Simulation summary

tetragonal Ta₂Mo₂CN (I4̄m2), (100) surface plane, 8.7-Å-thick slab by GGA-PBEsol => mean density of states in a window of roughly ±0.2 eV centred on EF 0.734 states/eV per atom
tetragonal Ta₂Ga₃ (P4/m), (100) surface plane, 22.4-Å-thick slab by GGA-PBE => mean density of states in a window of roughly ±0.2 eV centred on EF 0.508 states/eV per atom
tetragonal Co₂Cu (I4/mmm), (110) surface plane, 9.0-Å-thick slab by GGA-PBE => mean density of states in a window of roughly ±0.2 eV centred on EF 0.961 states/eV per atom, spin polarization ratio near the Fermi energy -64.03 %, largest atomic spin magnetic moment 1.833 Bohr magnetons
rhombohedral GeGaSbTe₄ (R3m) by rev-vdW-DF2 (remark: doubtful) => mean density of states in a window of roughly ±0.2 eV centred on EF 0.300 states/eV per atom
TiNbC2 (P4/mmm) by WC => mean density of states in a window of roughly ±0.2 eV centred on EF 0.319 states/eV per atom, average band velocity magnitude at EF 6.416 10⁵ m/s
monoclinic PtPdGeSi (P2₁/m), (010) surface plane, 3.6-Å-thick slab by RPBE => mean density of states in a window of roughly ±0.2 eV centred on EF 0.639 states/eV per atom
monoclinic Au₄Ag (C2/m), (001) surface plane, 6.1-Å-thick slab by GGA-PBEsol => mean density of states in a window of roughly ±0.2 eV centred on EF 0.327 states/eV per atom
orthorhombic HfTiN (Cmmm), (010) surface plane, 11.2-Å-thick slab by r²SCAN+rVV10 => mean density of states in a window of roughly ±0.2 eV centred on EF 0.762 states/eV per atom